{"compound": "Ti(CH₃O)₂F₂ + CH₃OH → Ti(CH₃O)₃F + HF (gas-phase protonolysis)", "method": "ωB97X-D3(BJ)", "Ti-F distance (reacting bond in the first reactant) [Å]": 1.78, "Ti-F Mayer bond order (reacting bond in the first reactant)": 0.90, "Hirshfeld charge on the Ti in the first reactant [e]": 0.73, "H-O distance (reacting bond in the second reactant) [Å]": 0.96, "H-O Mayer bond order (reacting bond in the second reactant)": 0.98}